DFT results

Task: estimate the r²SCAN result for interstitial manganese (Mn_{i}) diffusion in trigonal V2N (P-31m, No. 162).
Answer: Bader charge of Mn (at the transition state) -0.29 e, magnetic moment of Mn (at the transition state) 0.53 μB, relaxation volume (at the transition state) 11.6 Å³, shortest Mn-V distance (at the transition state) 1.94 Å and shortest Mn-N distance (at the transition state) 2.08 Å

Task: estimate the r²SCAN result for Mn on Au's site at the coherent twin boundary on (111) in Au (Fm-3m).
Answer: Bader charge of Mn (on the site nearest the fault plane) 1.11 e, distance from Mn to its nearest atom (on the site nearest the fault plane) 2.881 Å, Bader charge of Mn (far from the fault) 1.11 e, distance from Mn to its nearest atom (far from the fault) 2.882 Å and relaxation volume (far from the fault) -1.8 Å³